Simulation summary

AlN7O2RaSi5 [P1, #1] by r2SCAN => conduction-band effective mass 0.42 m_e
potassium pentavanadate (K3V5O14) [P31m, #157] by r2SCAN => conduction-band effective mass 2.10 m_e
C2H4N4 [Cc] by r²SCAN+rVV10 => conduction-band effective mass 10.00 m_e
Na2Ga2SiS6 [Fdd2] by r2SCAN => conduction-band effective mass 0.39 m_e
V2O(PO4)2 [Pnma] by r²SCAN+U => conduction-band effective mass 47.00 m_e
NaH2PO4·H2O [Pna21, #33] by r2SCAN => conduction-band effective mass 0.54 m_e
Ba2Cr2F11Rb [I4/mmm, #139] by r²SCAN+U => conduction-band effective mass 5.20 m_e
C2H7NS [Cc, #9] by r²SCAN+rVV10 => conduction-band effective mass 1.50 m_e